First-principles data

Formula & Case & Theory & Remark & Result \\
\hline
Se-substituted polar orthorhombic Hf$_{0.5}$Zr$_{0.5}$O$_{2}$ (Pca2_1) with Se on 6.25% of the anion sites & cell and ions relaxed to zero stress, single Hf$_{16}$Zr$_{16}$O$_{60}$Se$_{4}$ SQS cell & r²SCAN+rVV10 & - & crystallographic density 8.293 g cm⁻³; effective polar phonon wavenumber 272 cm⁻¹ \\
solid Dy(hfac)3(C4H6N2)2 (C4H6N2 has SMILES Cn1ccnc1) & disordered molecular crystal modeled as ordered, space group C2/c, 2 formula units in the primitive cell & rev-vdW-DF2 & the volume may be wrong, to judge by measurements & dens. 1.941 g cm⁻³; unit cell dimension along the unique axis 10.626 angstrom; lowest optic mode frequency at the Brillouin-zone centre 13 cm⁻¹ \\